First-principles data

trigonal Al3Cu2Ni (P-3m1) | MACE-MPA-0 (machine-learned potential) | elastic constant C44: 38.48 GPa | νH: 0.365 | polycrystalline longitudinal elastic wave velocity vl: 5.840 km/s | transverse acoustic velocity vT in polycrystalline form: 2.692 km/s | ΘD (elastic): 387.5 K
tetragonal ZnPb2SSe2 (I-4m2) | PBE (remark: doubtful) | orientationally averaged electronic relative permittivity εr,∞: 8.158 | mean long-wavelength refractive index: 2.856
trigonal Al3P2Sb (P3m1), same cell size and shape as Ga3P2Sb | PBE | calculated bandgap energy: 0.35 eV
monoclinic GeSi2O6 (C2), under uniaxial strain of -1.2% in the [100] direction | PBE (remark: doubtful) | directional harmonic mean hole mass ⟨1/mh*⟩⁻¹: 3.594 m_0
β-cristobalite SiO2 (I-42d), ε_biax = -0.5% in the (001) plane | PW91 | strain-induced change in total energy: 0.165 meV per atom | avg. in-plane stress (+ = tension): -0.175 GPa
monoclinic AlZr6Sb (C2/m), ε_biax = +2% in the (001) plane | SevenNet-l3i5 (machine-learned potential) | mean atomic volume: 22.2 Å3/atom
rhombohedral AlZn2Gd (R-3m) | PBE+U | calculated lowest unoccupied minus highest occupied band energy on the Brillouin-zone sampling grid (can exceed the band gap, 0 if smaller than 0.1 eV): 0.00 eV
monoclinic FeAuO2 (C2/m) | PBEsol | mean density of states in a window of roughly ±0.4 eV centred on EF: 0.736 states/eV per atom | largest local magnetic moment (spin contribution): 3.334 μ_B
orthorhombic Si7C4Ge3 (Imm2) | LDA | mean atomic volume: 13.5 Å3/atom
orthorhombic NbTaO4 (Cmmm) | LDA | mean atomic volume: 11.4 Å3/atom
tetra-auricupride (CuAu) | LDA (remark: doubtful) | Fermi-surface average of vF: 9.766 10⁵ m/s
Sr4TiV3O12 (C2/m) | PBE+U | largest local magnetic moment (spin contribution): 1.020 μ_B
rhombohedral ZnHgS2 (R3m), ε_biax = +3% in the (0001) plane | Stillinger-Weber (force field) | mean atomic volume: 23.0 Å3/atom
rhombohedral TaZrC2 (R-3m), +4.5% [1-100]/[0001] shear strain | revPBE | mean density of states in a window of roughly ±0.2 eV centred on EF: 0.277 states/eV per atom | Fermi-surface average of vF: 7.258 10⁵ m/s
rhombohedral Ru11W (R32) | PET-MAD-S 1.6 (machine-learned potential) | elastic constant C44: 124.6 GPa
monoclinic HgCdMg3SSe4 (Pm), ε_biax = -1.2% in the (001) plane | PBEsol | directional harmonic mean hole mass ⟨1/mh*⟩⁻¹: 0.272 m_0 | strain-induced change in total energy: 2.151 meV per atom | avg. in-plane stress (+ = tension): -1.043 GPa